formula & system & functional & remark & result \\
\hline
aqueous cleavage of the Si-O bond of SiF3-OAs(OH)2 (a cluster model of arsenic-doped oxide) by water (helped by H3PO4) & 3 added explicit waters, c(etchant) = 1 mol/L, along the associative path & PBE0-D3(BJ)/SMD//B3LYP-D4 & this method missed its lab check & Gibbs energy change ΔG for forming the prereaction complex from the separated reactants at 25 °C 12.0 kJ mol⁻¹ \\
Sn-O bond breaking in Sn(OH)$_3$-OGa(OH)$_2$(H$_2$O) by aqueous H$_3$PO$_4$, as a cluster model of an oxide of In, Ga, Zn or Sn (IGZO, ITO and the like) & 1 M etchant, 3 more waters treated explicitly, bond from the metal to the incoming group forms first & LC-ωPBE-D3(BJ)/SMD//B3LYP-D4 & this method missed its lab check; includes the metal's uptake of water; the metal may hold too few waters; forms with a further bridge, which can be much lower, were left out & Gibbs energy change ΔG for forming the prereaction complex from the separated reactants at 25 °C -72.5 kJ mol⁻¹; Gibbs free energy of the first transition state (Sn-O bond formation) relative to the separated reactants at 25 °C -49.7 kJ mol⁻¹; ΔG of the intermediate vs. separated reactants (bond intact, new ligand other than H2O on the metal, 25 °C) -108.4 kJ mol⁻¹; relative Gibbs energy of TS2 at 25 °C (Sn-O cleavage and 2 H transfers, separated reactants set to zero) -41.4 kJ mol⁻¹; G(product complex) − G(separated reactants) at 25 °C -79.3 kJ mol⁻¹ \\